First-principles data

Sb₄SSeTe₄ (Pm); r2SCAN+D3(BJ); electron effective mass m*: 0.14 m_e
CrTi₄C₄ (I4/m); SCAN (remark: doubtful: it includes the strain energy of another functional's geometry); formation enthalpy: -0.84 eV/atom
RhVMo₂ (P4/mmm); PET-OMat-S (machine-learned potential); Hill-averaged shear modulus GH: 58.47 GPa; Young's modulus E in the Hill approximation: 161.9 GPa; elastic stiffness c11: 296.3 GPa; elastic stiffness c12: 195.1 GPa; elastic stiffness c13: 210.0 GPa; elastic stiffness c33: 281.7 GPa
AlZnNi₃La (P2/m); DFT-PBEsol (remark: without LO-TO splitting); highest Γ-point phonon frequency: 345 cm^-1